Simulation summary

rhombohedral Co2CuSn4 [R-3m, no. 166]
functional: r2SCAN+rVV10
E_f: 0.0 eV atom⁻¹

MgMnIn4Se5S3 [P1]
functional: PET-OMat-S (machine-learned potential)
mean atomic volume: 25 Å3/atom

orthorhombic SrPF [Cmcm, no. 63]
functional: PET-MAD-S 1.6 (machine-learned potential)
mean atomic volume: 19 Å3/atom

tetragonal WMo2Cr (110) surface [P4mm, no. 99], 8.7 Å slab
functional: r2SCAN+rVV10
specific surface energy: 3.5 J/m^2